Simulation summary

| Formula | Symmetry | System | Functional | Remark | Result | experiment |
|---|---|---|---|---|---|---|
| orthorhombic InAl2P2Sb | Imm2, No. 44 | - | PET-OMat-S+D3(BJ) (machine-learned potential) | - | average volume per atom 24.3 Å³/atom | - |
| cubic barium zirconium oxide | Pm-3m, No. 221 | - | DFT (PBEsol) | - | lowest Γ-point phonon frequency excluding acoustic modes (imaginary reported as negative) 88.81 cm^-1; relative permittivity εr (electronic contribution, averaged over directions) 4.934; isotropically averaged refractive index n(λ → ∞) 2.221; birefringence (ne − no) 0.000 | electronic permittivity = 4 |
| rhombohedral ZnHgPb2O6 | R3, No. 146 | - | DFT (PBEsol) | - | average volume per atom 13.3 Å³/atom | - |
| hexagonal hydrogen | P6_3/mmc, No. 194 | P = 4 GPa | sX-LDA | - | calculated band gap 7.11 eV | H2 (solid, P63/mmc): optical gap = 10.9 eV (electronic excitation threshold at zero pressure) |
| tetragonal MgZr3 | I4/mmm, No. 139 | - | EAM (force field) | - | average volume per atom 22.5 Å³/atom | - |
| hexagonal Ru3Zn | P-6m2, No. 187 | - | PET-OMat-S (machine-learned potential) | - | lowest Γ-point phonon frequency excluding acoustic modes (imaginary reported as negative) 87.52 cm^-1 | - |
| rhombohedral In5N2As2Sb | R3m, No. 160 | - | DFT (PBEsol) | - | K0 64 GPa | - |
| orthorhombic InGaPSb | Pmm2, No. 25 | +2% (100) biaxial strain | MS0 | - | average volume per atom 28.1 Å³/atom | - |
| monoclinic Na2LiO3 | Cm, No. 8 | - | evGW@r2SCAN | - | calculated band gap 6.11 eV | - |
| tetragonal KRuO3 | P4/mmm, No. 123 | - | DFT (PBEsol) | - | E_form -1.25 eV/atom | - |
| tetragonal LiZn2InO4 | I-42m, No. 121 | - | DFT (PBEsol) | doubtful | static dielectric constant 9.4 | - |
| Ca2Mn4N2AsP | Amm2 | - | DFT (r2SCAN) | not the ground state; doubtful | Hill-averaged shear modulus GH 67.89 GPa; aggregate Young's modulus Y (VRH) 164.5 GPa; highest phonon frequency at q = 0 for the cell used in the calculation 566.5 cm^-1; enthalpy of mixing ΔH_mix from the Cmcm end members CaMn2NP and CaMn2NAs 6.820 meV per atom; Poisson's ratio (Voigt–Reuss–Hill average) 0.211; isotropic aggregate VP 6.058 km/s | - |
| NbOCl2Br | C2/m | - | HSE06+D3(BJ) | - | lowest Γ-point phonon frequency excluding acoustic modes (imaginary reported as negative) -164.0 cm^-1 | - |
| trigonal KIrSe2 | P-3m1, No. 164 | - | optB88-vdW | - | calculated band gap 0.96 eV | - |
| tetragonal Au2CdSiTe4 | I-4, No. 82 | - | hybrid DFT (HSE06) | - | calculated band gap 0.55 eV | - |
| InSn | P4/mmm | -1% uniaxial strain along [100] | r2SCAN+SOC | doubtful: the k-mesh, or the interpolation on it, may be too coarse | elastic strain energy 0.621 meV per atom; tension-positive uniaxial stress -0.755 GPa | - |